We ran HSE06 on O on C's site next to P on Si's site in 4H-SiC (P63mc) (4H polytype, charge +2, spin 1/2, on the hexagonal site of C and the quasi-cubic site of Si, about Cs symmetry, nucleus: C with 4 Si at 1.87 to 1.90 Å, 4.57 Å from the atom with the most spin, mean of 2 alike) and found that its isotropic ¹³C hyperfine coupling constant is 12.7 MHz, its axial component b of the carbon-13 hyperfine tensor (A∥ = a + 2b) is 1.70 MHz, its integrated spin magnetization in the atom's Voronoi volume is 0.017 electrons, its PAW-sphere s spin population of the atom is 0.002 electrons and its p contribution to the site's PAW-sphere spin magnetisation is 0.009 electrons.
When interstitial C in C (Fd-3m) (charge +1, spin 1/2, about D2 symmetry, nucleus: C with 4 C at 1.50 to 1.55 Å, 3.53 Å from the atom with the most spin, mean of 4 alike) is calculated with HSE06, the isotropic ¹³C hyperfine coupling constant is 9.60 MHz, the axial component b of the carbon-13 hyperfine tensor (A∥ = a + 2b) is 1.20 MHz, the integrated spin magnetization in the atom's Voronoi volume is 0.009 electrons, the PAW-sphere s spin population of the atom is 0.001 electrons and the p contribution to the site's PAW-sphere spin magnetisation is 0.004 electrons.